Compound  Symmetry  Case  Functional  Remark  Result
ScAuSi  P-6m2  neutral Au_Sc defect (site 2 of 2), 24-atom supercell  r2SCAN meta-GGA  -  mean radial displacement of the defect's first coordination shell (positive outward) -0.021 Å; maximum host-atom displacement 0.102 Å
TiAl3  R-3m  neutral V_Al defect (next to 9 Al and 3 Ti), 36-atom supercell  r2SCAN meta-GGA  -  mean radial displacement of the defect's first coordination shell (positive outward) -0.005 Å; maximum host-atom displacement 0.080 Å
Sc2WBiO8  Cmmm  neutral Bi_Sc defect, 24-atom supercell  r2SCAN meta-GGA  -  mean radial displacement of the defect's first coordination shell (positive outward) 0.129 Å; maximum host-atom displacement 0.524 Å
La2Pd4As3P  P-4m2  neutral Pd vacancy (site 2 of 3), 40-atom cell  r2SCAN meta-GGA  -  mean radial displacement of the defect's first coordination shell (positive outward) -0.021 Å; maximum host-atom displacement 0.056 Å
MgPtPdAu  Pmmm  neutral Pd-on-Pt antisite, 32-atom cell  r2SCAN meta-GGA  -  mean radial displacement of the defect's first coordination shell (positive outward) 0.001 Å; maximum host-atom displacement 0.011 Å
Ba2OsH6  Fm-3m  neutral V_Ba defect, 36-atom supercell  r2SCAN meta-GGA  -  mean radial displacement of the defect's first coordination shell (positive outward) 0.107 Å; maximum host-atom displacement 0.136 Å
Hf4AuSnN2  P-6m2  neutral Hf_Sn defect, 32-atom supercell  r2SCAN meta-GGA  -  mean radial displacement of the defect's first coordination shell (positive outward) 0.013 Å; maximum host-atom displacement 0.050 Å
Ca3Cu2Mn2As4  P-3m1  neutral V_Cu defect, 33-atom supercell  r2SCAN meta-GGA  -  mean radial displacement of the defect's first coordination shell (positive outward) 0.043 Å; maximum host-atom displacement 0.104 Å
RhPd2In4  I4/mmm  neutral Rh_Pd defect, 28-atom supercell  r2SCAN meta-GGA  -  mean radial displacement of the defect's first coordination shell (positive outward) -0.029 Å; maximum host-atom displacement 0.033 Å
In4GaAl2As7  Cm  neutral V_As defect (site 1 of 7), 42-atom supercell  r2SCAN meta-GGA  -  mean radial displacement of the defect's first coordination shell (positive outward) -0.159 Å; maximum host-atom displacement 0.932 Å
Ga7AlAs7Sb  R3m  neutral V_Ga defect (site 2 of 7), 48-atom supercell  r2SCAN meta-GGA  -  mean radial displacement of the defect's first coordination shell (positive outward) -0.359 Å; maximum host-atom displacement 0.415 Å
As3Se2  R-3m  neutral V_As defect (3-fold site), 35-atom supercell  r²SCAN+D3(BJ)  -  mean radial displacement of the defect's first coordination shell (positive outward) 0.300 Å; maximum host-atom displacement 0.605 Å
CsPO3  Pnma  neutral V_Cs defect, 40-atom supercell  r2SCAN meta-GGA  -  mean radial displacement of the defect's first coordination shell (positive outward) 0.208 Å; maximum host-atom displacement 0.396 Å
ordered PbS0.25Se0.75  P4/mmm  neutral Se_Pb defect (next to 4 S and 2 Se), 32-atom supercell  r2SCAN meta-GGA  -  mean radial displacement of the defect's first coordination shell (positive outward) -0.045 Å; maximum host-atom displacement 0.420 Å
TaNi9Sb2  P4/mmm  neutral V_Ni defect (site 3 of 4), 48-atom supercell  r2SCAN meta-GGA  -  mean radial displacement of the defect's first coordination shell (positive outward) -0.002 Å; maximum host-atom displacement 0.058 Å
Mo2SSe2Te  P3m1  neutral V_Mo defect (next to 3 S and 3 Se), 24-atom supercell  r²SCAN+rVV10  -  mean radial displacement of the defect's first coordination shell (positive outward) 0.028 Å; maximum host-atom displacement 0.130 Å
Al6As5Sb  R3  neutral Sb_As defect (site 3 of 3), 48-atom supercell  r2SCAN meta-GGA  -  mean radial displacement of the defect's first coordination shell (positive outward) 0.145 Å; maximum host-atom displacement 0.152 Å
MgY3Ag4  P4/mmm  neutral Ag vacancy, 32-atom cell  r2SCAN meta-GGA  doubtful: the result may have an error that comes from the set-up or the analysis  mean radial displacement of the defect's first coordination shell (positive outward) -0.005 Å
Ga3Al3P5Sb  P3m1  neutral V_P defect (site 1 of 5), 36-atom supercell  r2SCAN meta-GGA  -  mean radial displacement of the defect's first coordination shell (positive outward) -0.223 Å; maximum host-atom displacement 0.309 Å
MgSc4RuGa2  R-3m  neutral Ga_Ru defect, 32-atom supercell  r2SCAN meta-GGA  -  mean radial displacement of the defect's first coordination shell (positive outward) 0.063 Å; maximum host-atom displacement 0.099 Å
InGa5P6  Pmm2  neutral V_P defect (site 1 of 4), 24-atom supercell  DFT (PBEsol)  -  mean radial displacement of the defect's first coordination shell (positive outward) -0.166 Å; maximum host-atom displacement 0.334 Å
Mg4Ag3In  P4/mmm  neutral Ag vacancy (site 2 of 3), 64-atom cell  r2SCAN meta-GGA  -  mean radial displacement of the defect's first coordination shell (positive outward) -0.015 Å; maximum host-atom displacement 0.054 Å
NaLaTi2O6  R3  neutral Ti_La defect, 40-atom supercell  r2SCAN meta-GGA  -  mean radial displacement of the defect's first coordination shell (positive outward) -0.444 Å; maximum host-atom displacement 0.458 Å
double perovskite Sr2CoNbO6  Fm-3m  neutral Sr_Nb defect, 40-atom supercell  r2SCAN meta-GGA  -  mean radial displacement of the defect's first coordination shell (positive outward) 0.255 Å; maximum host-atom displacement 0.475 Å
Cd2SSe  P-1  neutral Cd vacancy (next to 2 S and 4 Se), 36-atom cell  r2SCAN meta-GGA  -  mean radial displacement of the defect's first coordination shell (positive outward) 0.129 Å; maximum host-atom displacement 0.200 Å
In3Ga4AlSb8  Cm  neutral V_Ga defect (site 4 of 4), 48-atom supercell  r2SCAN meta-GGA  -  mean radial displacement of the defect's first coordination shell (positive outward) -0.183 Å; maximum host-atom displacement 0.267 Å
AuCu6Sn5  P-6m2  neutral V_Sn defect (site 3 of 3), 36-atom supercell  r2SCAN meta-GGA  -  mean radial displacement of the defect's first coordination shell (positive outward) -0.373 Å; maximum host-atom displacement 0.801 Å
Ru4FeAl5  P4/mmm  neutral Al_Ru defect (8-fold site), 40-atom supercell  r2SCAN meta-GGA  -  mean radial displacement of the defect's first coordination shell (positive outward) 0.136 Å; maximum host-atom displacement 0.325 Å
AgAl7  P4/mmm  neutral Ag_Al defect (site 3 of 4), 32-atom supercell  r2SCAN meta-GGA  -  mean radial displacement of the defect's first coordination shell (positive outward) 0.009 Å; maximum host-atom displacement 0.019 Å
GaAl5N4P2  P3m1  neutral V_Al defect (site 1 of 5), 36-atom supercell  r2SCAN meta-GGA  -  mean radial displacement of the defect's first coordination shell (positive outward) 0.503 Å; maximum host-atom displacement 0.509 Å
Ge8S3Se4Te  Pm  neutral Se_S defect (site 3 of 3), 32-atom supercell  r²SCAN+rVV10  -  mean radial displacement of the defect's first coordination shell (positive outward) 0.071 Å; maximum host-atom displacement 0.078 Å
ScInAlN3  C2/c  neutral V_N defect (site 1 of 2), 36-atom supercell  r2SCAN meta-GGA  -  mean radial displacement of the defect's first coordination shell (positive outward) 0.028 Å; maximum host-atom displacement 0.344 Å